- orthorhombic Ag2SiO3 [#19]: r2SCAN + SOC (remark: The undoped crystal's own electrons and holes change the coefficient by 10 μV/K or more up to 10¹⁹ per cm³ at 900 K, and the second set's often at heavier doping and lower temperature too. Those values, of which some even have their sign reversed, hang on the gap, and on giving electrons and holes the same relaxation time. r2SCAN usually makes a gap too narrow. HSE06 gives these bands a gap of 2.00 eV) undoped Seebeck coefficient α at 600 K (scattering rate ∝ DOS) -842 μV K⁻¹, undoped Seebeck coefficient α at 900 K (scattering rate ∝ DOS) -565 μV K⁻¹
- anti-Ruddlesden–Popper Ca4As2O: HSE06 + SOC undoped Seebeck coefficient α at 900 K (scattering rate ∝ DOS) -890 μV K⁻¹
- NaLi5Sn4 [R3m]: r2SCAN + SOC (remark: The undoped crystal's own electrons and holes change the coefficient by 10 μV/K or more up to 10²¹ per cm³ at 300 K, up to 10²¹ at 600 K and up to 10²¹ at 900 K, and the second set's often at heavier doping and lower temperature too. Those values, of which some even have their sign reversed, hang on the overlap, and on giving electrons and holes the same relaxation time. r2SCAN can close a real gap. HSE06 gives these bands no gap) undoped Seebeck coefficient α at 300 K (scattering rate ∝ DOS) -5 μV K⁻¹, undoped Seebeck coefficient α at 600 K (scattering rate ∝ DOS) -17 μV K⁻¹, undoped Seebeck coefficient α at 900 K (scattering rate ∝ DOS) -30 μV K⁻¹
- velikite (Cu2HgSnS4): r2SCAN + SOC (remark: The undoped crystal's own electrons and holes change the coefficient by 10 μV/K or more up to 10¹⁹ per cm³ at 300 K, up to 10²⁰ at 600 K and up to 10²⁰ at 900 K, and the second set's often at heavier doping and lower temperature too. Those values, of which some even have their sign reversed, hang on the gap, and on giving electrons and holes the same relaxation time. r2SCAN usually makes a gap too narrow. HSE06 gives these bands a gap of 0.70 eV) undoped Seebeck coefficient α at 300 K (scattering rate ∝ DOS) -54 μV K⁻¹, undoped Seebeck coefficient α at 600 K (scattering rate ∝ DOS) -36 μV K⁻¹, undoped Seebeck coefficient α at 900 K (scattering rate ∝ DOS) -31 μV K⁻¹